DFT results

We ran r²SCAN+U on BiCuNiO₄ in Imma and found that its shear modulus G is 52.5 GPa, its E-modulus is 139 GPa, its Poisson coefficient is 0.32, its theoretical density is 7.66 g cm⁻³, its modulus of hydrostatic compression is 129 GPa and its universal anisotropy index (5G_V/GR + KV/KR − 6) is 0.41.
We ran DFT (r2SCAN) on BaAl₂Si₂ in Pnma and found that its shear modulus G is 40.9 GPa, its E-modulus is 101 GPa, its Poisson coefficient is 0.23, its theoretical density is 3.51 g cm⁻³, its modulus of hydrostatic compression is 61.7 GPa and its universal anisotropy index (5G_V/GR + KV/KR − 6) is 0.14.
We ran DFT (r2SCAN) on ZrPt2Au in I4/mmm and found that its shear modulus G is 85.7 GPa, its E-modulus is 227 GPa, its Poisson coefficient is 0.32, its theoretical density is 16.7 g cm⁻³, its modulus of hydrostatic compression is 213 GPa and its universal anisotropy index (5G_V/GR + KV/KR − 6) is 0.43.
When Ba₃Mg₂Ag₄Zn₂ in P3̄m1 is calculated with DFT (r2SCAN), the shear modulus G is 7.1 GPa, the E-modulus is 19.9 GPa, the Poisson coefficient is 0.40, the theoretical density is 5.26 g cm⁻³, the modulus of hydrostatic compression is 32.3 GPa and the universal anisotropy index (5G_V/GR + KV/KR − 6) is 0.73.
When TaNbV₄ in F4̄3m is calculated with DFT (r2SCAN), the shear modulus G is 23.0 GPa, the E-modulus is 66.5 GPa, the Poisson coefficient is 0.45, the theoretical density is 8.82 g cm⁻³, the modulus of hydrostatic compression is 202 GPa and the universal anisotropy index (5G_V/GR + KV/KR − 6) is 0.04.
When Li8Bi2PdO10 in C2/m is calculated with DFT (r2SCAN), the shear modulus G is 58.8 GPa, the E-modulus is 142 GPa, the Poisson coefficient is 0.21, the theoretical density is 5.68 g cm⁻³, the modulus of hydrostatic compression is 81.0 GPa and the universal anisotropy index (5G_V/GR + KV/KR − 6) is 0.39.
When Nb₂Pt₉Cu in P4/mmm is calculated with DFT (r2SCAN), the shear modulus G is 98.3 GPa, the E-modulus is 261 GPa, the Poisson coefficient is 0.33, the theoretical density is 18.2 g cm⁻³, the modulus of hydrostatic compression is 256 GPa and the universal anisotropy index (5G_V/GR + KV/KR − 6) is 0.42.
When Hf₂MoAl in P4/mmm is calculated with DFT (r2SCAN), the shear modulus G is 65.9 GPa, the E-modulus is 170 GPa, the Poisson coefficient is 0.29, the theoretical density is 10.7 g cm⁻³, the modulus of hydrostatic compression is 136 GPa and the universal anisotropy index (5G_V/GR + KV/KR − 6) is 0.09.
We ran r²SCAN+rVV10 on Ca₃BiP in P4/mbm and found that its shear modulus G is 27.2 GPa, its E-modulus is 67.1 GPa, its Poisson coefficient is 0.23, its theoretical density is 3.87 g cm⁻³, its modulus of hydrostatic compression is 41.4 GPa and its universal anisotropy index (5G_V/GR + KV/KR − 6) is 0.43.
When Sc₅GeTe₄ in I4/m is calculated with DFT (r2SCAN), the shear modulus G is 37.4 GPa, the E-modulus is 94.1 GPa, the Poisson coefficient is 0.26, the theoretical density is 5.42 g cm⁻³, the modulus of hydrostatic compression is 64.8 GPa and the universal anisotropy index (5G_V/GR + KV/KR − 6) is 0.56.
When Ta₆O in C2/m is calculated with DFT (r2SCAN), the shear modulus G is 84.9 GPa, the E-modulus is 227 GPa, the Poisson coefficient is 0.34, the theoretical density is 16.1 g cm⁻³, the modulus of hydrostatic compression is 230 GPa and the universal anisotropy index (5G_V/GR + KV/KR − 6) is 0.06.
When MoFeP₂ in P6₃/mmc is calculated with DFT (r2SCAN), the shear modulus G is 132 GPa, the E-modulus is 321 GPa, the Poisson coefficient is 0.22, the theoretical density is 6.62 g cm⁻³, the modulus of hydrostatic compression is 187 GPa and the universal anisotropy index (5G_V/GR + KV/KR − 6) is 0.30.